First-principles data

C4GeSi3Sn2 (11-20) [No. 156], 3.4 Å film / DFT (PBE) / specific surface energy: 0.8 J/m^2
Al3NPSb (0 1 0) [No. 8], 7.3 Å film / r2SCAN meta-GGA / specific surface energy: 0.6 J/m^2
C2Cs2Pt (11-20) [No. 164], 11.5 Å film / LAK (remark: doubtful: it includes the strain energy of another functional's geometry) / specific surface energy: 0.3 J/m^2
WC-type VN [P-6m2], (11-20) surface, 9.5 Å film / revPBE (remark: doubtful: it includes the strain energy of another functional's geometry) / specific surface energy: 3.1 J/m^2
MoN (10-10) [No. 194], 7.4 Å film / r2SCAN meta-GGA (remark: doubtful: it includes the strain energy of another functional's geometry) / specific surface energy: 2.3 J/m^2
WC-type NNb (11-20), 4.4 Å film / DFT (PBEsol) / specific surface energy: 3.2 J/m^2
hcp Sc (0001) [No. 194], 5.1 Å film / DFT (PBEsol) / specific surface energy: 1.3 J/m^2
w-BN (11-20), 6.4 Å film / DFT (PBEsol) / specific surface energy: 2.6 J/m^2